HfO2: polar orthorhombic HfO2 with 3 Si and 1 H added, and 3 Hf removed, in charge state −1, structure 1d07c7 was studied in PBEsol, where its energy relative to the starting structure equals -1.61 eV. Within PBEsol, Si: silicon with 1 As added and 3 Si removed, in charge state −1, structure 76a90c is found to have an energy relative to the starting structure of -0.52 eV. Within r2SCAN+rVV10, Ba<sub>2</sub>La<sub>2</sub>CuGa<sub>3</sub> (No. 25) is found to have an enthalpy of formation of -0.42 eV/atom. ThMnGe (No. 129) was studied in DFT-r2SCAN, where its magnetization M equals 0.00 μB/atom. BaAs4O6Te (P6/mmm) was studied in DFT-HSE06, where its theoretical energy gap equals 1.33 eV. The (110) surface of half-Heusler LuNiBi (F-43m) (no spin) was studied in r2SCAN+rVV10, where its surface energy equals 1.48 J/m2. YScNi (No. 69) was studied in DFT-PBE, where its enthalpy of formation equals -0.24 eV/atom. Within DFT-r2SCAN, TbPd2P2 (I4/mmm) is found to have a calculated density of 8.75 g/cm³, a decomposition energy ΔE<sub>d</sub> (compound minus competing phases) of 22 meV atom⁻¹ and a density of states at the Fermi level of 0.23 per eV per atom. Within DFT-r2SCAN, vacancy-ordered double perovskite Cs<sub>2</sub>TeBr<sub>6</sub> is found to have an average electron effective mass of 0.44 m_e. Within DFT-r2SCAN, KRh<sub>2</sub>B<sub>2</sub>H (No. 123) is found to have an enthalpy of formation of -0.34 eV/atom. MgCuAs (Pnma) was studied in DFT-r2SCAN, where its enthalpy of formation equals -0.43 eV/atom. CaHI (No. 129) was studied in r2SCAN+rVV10, where its enthalpy of formation equals -1.31 eV/atom.